Computed values

Task: estimate the r²SCAN result for Ga3In5 in No. 69.
Answer: ΔH_f 0.09 eV/atom

Q: What does r²SCAN give for the (010) facet of Ge2STe in No. 11 (4.0 Å thick film)?
A: The VBM depth below vacuum is 4.80 eV.